First-principles data

- underdense amorphous InGaZnO4 of density 5.53 g/cm³, O atom (bonded to 1 In, 1 Ga and 2 Zn; 3.01 Å from the defect) at interstitial H (charge -1; as H on metal; nearest metals Zn at 1.7 Å, Zn at 1.9 Å, Zn at 2.1 Å, Ga at 2.7 Å and Zn at 2.7 Å): r²SCAN (remark: not checked against measurements; a learned potential made the glass; usually not the lowest form at this charge; without the cell's charged background, about 0.2 eV higher per unit of positive charge; with the core hole its sign may differ) ΔEB(O 1s, initial state) with respect to the pristine-film O average -0.64 eV, O 1s BE shift (initial state only, same atom, defective minus pristine) -0.20 eV
- amorphous In-Ga-Zn oxide (In:Ga:Zn = 1:3:2), O atom (neighbours Ga at 1.92 Å (which has 4 O), Ga at 1.93 Å (4 O), In at 2.14 Å (5 O); 2.51 Å from the defect) at an O vacancy (charge +2; the missing O was bonded to 1 In and 3 Ga; nearest metals Ga at 2.2 Å, In at 2.3 Å, Ga at 2.5 Å, Ga at 2.6 Å and Ga at 3.0 Å): r²SCAN (remark: not checked against measurements; a learned potential made the glass; without the cell's charged background, about 0.2 eV higher per unit of positive charge; with the core hole its sign may differ) ΔEB(O 1s, initial state) with respect to the pristine-film O average 0.78 eV, O 1s BE shift (initial state only, same atom, defective minus pristine) 0.43 eV